{"compound": "SrAs2", "space_group": "Imma", "method": "r2SCAN+rVV10", "formation energy per atom [eV/atom]": -0.8}